Calculated properties

compound, symmetry, case, method, remark, result
ordered BeS₀.₅Se₀.₅, I4̄2d, -, r2SCAN, without LO-TO splitting, highest zone-center phonon 635 cm-1
InCsSe₂, C2/c, -, r²SCAN+D3(BJ)-ATM, -, mean electronic relative permittivity 4.078; long-wavelength refractive index (mean over directions) 2.019
BaLaTe2, R-3m, "+2% biaxial strain in the (0001) plane, other dimensions held", HSE06, -, calculated band gap 0.00 eV
ZrAl₂BaO₆, P3̄m1, at the lattice parameters of PbAl₂ZrO₆, HSE06, -, calculated band gap 3.51 eV
Al₂CaSe₃S, Ccc2, -, r2SCAN, -, hole mass (harmonic mean over directions) 0.671 m_e; highest zone-centre vibration of the computed cell 483.3 cm⁻¹; energy of mixing from CaAl2Se4 and CaAl2S4 in the Cccm structure 7.593 meV/atom
NiPtZnTa, I4̄m2, -, PBEsol, -, resistivity at 300 K 41.6 μΩ cm
alpha-tin, Fd3̄m, ε_biax = -1% in the (110) plane, LAK, -, "density of states within about 0.2 eV of the Fermi level 0.033 states/eV per atom; energy relative to the unstrained cell 1.926 meV/atom; mean in-plane stress, positive in tension -0.821 GPa"
Hg₂MgSeTe₂, P3m1, -, LDA, -, volume 31.2 Å³/atom
Zn₄PdIr₂, I4/mmm, -, r²SCAN+SOC, -, density of states within about 0.2 eV of the Fermi level 0.227 states/eV per atom
NiCrF₆, R3̄, -, PBEsol, -, formation energy -2.17 eV/atom
In5N3As2, R-3m, -, LDA, doubtful: it includes the strain energy of another functional's geometry, formation energy 0.12 eV/atom
stannite-type InZn₂CuS₄, -, "ε_[110] = +2.4%, uniaxial", PET-MAD-S 1.6 (machine-learned potential), -, "energy relative to the unstrained cell 2.679 meV/atom; uniaxial stress, positive in tension 1.763 GPa"
Au2Ga, P63/mmc, -, r2SCAN, without LO-TO splitting, highest zone-center phonon 164 cm-1
germanium ditelluride, P3̄m1, -, WC, -, volume 27.2 Å³/atom
Ga₂InZnSr, Imm2, -, r2SCAN, -, lattice constant a 4.407 Å; lattice constant b 4.414 Å; lattice constant c 11.40 Å; density 6.102 g/cm³; mean distance to the nearest neighbour 2.744 Å
YTi5Al4, P4/mmm, -, LDA, -, density of states within about 0.2 eV of the Fermi level 1.051 states/eV per atom
Pt₅Cr, P4/mmm, -, MACE-MPA-0 (machine-learned potential), without LO-TO splitting, highest zone-center phonon 243 cm-1
rutile NbO2, P42/mnm, -, MACE-MPA-0 (machine-learned potential), -, lowest optical phonon at the zone centre (negative if imaginary) 98.80 cm⁻¹
Ta₆BSi₂, P6̄2m, -, r²SCAN+rVV10, -, volume 15.2 Å³/atom
BeCdO2, I-42d, at 12 GPa, r2SCAN, -, lowest optical phonon at the zone centre (negative if imaginary) 127.2 cm⁻¹; mean electronic relative permittivity 4.208; long-wavelength refractive index (mean over directions) 2.051; birefringence (extraordinary less ordinary index) -0.004
Ti₂VHfN₄, Cmmm, -, rSCAN, -, calculated band gap 0.00 eV
Al₃Hf₄, P6/mmm, -, WC, -, density of states within about 0.2 eV of the Fermi level 0.426 states/eV per atom
Hf₂MgC, P6₃/mmc, -, HSE06, -, density of states within about 0.2 eV of the Fermi level 0.445 states/eV per atom
Co₄Rh, I4/m, -, r²SCAN+rVV10, -, volume 11.5 Å³/atom
Al₄Ni₃Rh, Im3̄m, -, r2SCAN, -, density of states within about 0.2 eV of the Fermi level 0.532 states/eV per atom
AgLiSO₄, I4̄, -, PBEsol+D3, doubtful, hole mass (harmonic mean over directions) 6.088 m_e
V3W5, Im-3m, -, HSE06, doubtful: it includes the strain energy of another functional's geometry, formation energy -0.12 eV/atom
Mo₂Ge, I4/mmm, -, PBEsol, -, "resistivity times mean free path, ρλ (in the basal plane) 9.498 10⁻¹⁶ Ω m²; resistivity times mean free path, ρλ (along c) 9.405 10⁻¹⁶ Ω m²"
Mg2GaSi, Amm2, -, PBEsol, -, lowest optical phonon at the zone centre (negative if imaginary) 123.5 cm⁻¹
In5AlSb6, R3, -, r2SCAN, -, formation energy -0.24 eV/atom
ZnBeSTe, R3m, -, DD-RSH-CAM, -, calculated smallest direct gap 1.917 eV
Sc₂S₂Te, Immm, ε_biax = +3% in the (100) plane, r2SCAN, -, longest distance from S to its first shell of neighbours 2.651 Å; strain normal to the (100) plane -1.492 %